First-principles data

## rhodium silicide in P2₁3, B20 structure, uniaxial tension along [111]
RPBE results
tensile stress (true) at 1% extension: 2.30 GPa
tensile stress (true) at 2.5% extension: 5.47 GPa
tensile stress (true) at 5% extension: 9.94 GPa
tensile stress (true) at 7.5% extension: 13.3 GPa
tensile stress (true) at 10% extension: 15.4 GPa
tensile stress (true) at 12.5% extension: 15.8 GPa

## tungsten disulfide in P6₃/mmc, 2H polytype, [21̄1̄0] uniaxial tension, all other stress components zero
rev-vdW-DF2 results
remark: the structure may change to another form before the highest stress
tensile stress (true) at 15.3% extension: 18.4 GPa
tensile stress (true) at 15.6% extension: 18.1 GPa
tensile stress (true) at 15.9% extension: 18.5 GPa
tensile stress (true) at 16.2% extension: 18.4 GPa
tensile stress (true) at 17.5% extension: 18.7 GPa
tensile stress (true) at 20% extension: 19.3 GPa

## ruthenium in P6₃/mmc, ordered alloy with Li substituting for 1 of 16 Ru atoms, neutral Ru₁₅Li supercell, space group P6̄m2, uniaxial tension along [0001], all other stress components relaxed
PBEsol results
tensile stress (true) at 15% extension: 33.8 GPa
tensile stress (true) at 17.5% extension: 33.4 GPa
tensile stress (true) at 20% extension: 32.2 GPa

## scandium nitride in Fm3̄m, under [100] uniaxial tensile stress
r²SCAN results
remark: past the first instability in r2SCAN
tensile stress (true) at 20% extension: 24.1 GPa
tensile stress (true) at 22.5% extension: 23.8 GPa
tensile stress (true) at 25% extension: 23.3 GPa

## W in Im-3m, ordered alloy with Ga on 1 of 16 W sites, neutral W15Ga cell of symmetry Pm-3m, in tension along [100], other stresses relaxed
RPBE results
tensile stress (true) at 1% extension: 3.35 GPa
tensile stress (true) at 2.5% extension: 7.90 GPa
tensile stress (true) at 5% extension: 14.3 GPa
tensile stress (true) at 7.5% extension: 18.7 GPa
tensile stress (true) at 10% extension: 21.0 GPa
tensile stress (true) at 12.5% extension: 21.9 GPa

## niobium nitride in Fm3̄m, strained along the (111) plane normal, no lateral cell relaxation
RPBE results
remark: in r2SCAN the structure is unstable, or nearly so, even before it's strained
tensile stress (true) at 36% extension: 68.5 GPa
tensile stress (true) at 39% extension: 70.9 GPa
tensile stress (true) at 42% extension: 72.7 GPa
tensile stress (true) at 45% extension: 73.9 GPa
tensile stress (true) at 48% extension: 74.8 GPa
tensile stress (true) at 51% extension: 75.2 GPa

## GeTe in R3m, polar rhombohedral structure, in uniaxial strain normal to (11-20), lateral lattice held
r²SCAN results
remark: past the first instability in r2SCAN
tensile stress (true) at 6% extension: 4.47 GPa
tensile stress (true) at 9% extension: 6.03 GPa
tensile stress (true) at 12% extension: 7.22 GPa
tensile stress (true) at 15% extension: 8.06 GPa
tensile stress (true) at 18% extension: 8.61 GPa
tensile stress (true) at 21% extension: 8.98 GPa

## gallium antimonide in F4̄3m, under [111] uniaxial tensile stress
RPBE results
remark: past the first instability in r2SCAN
tensile stress (true) at 15% extension: 7.19 GPa
tensile stress (true) at 16.2% extension: 7.09 GPa
tensile stress (true) at 17.5% extension: 6.84 GPa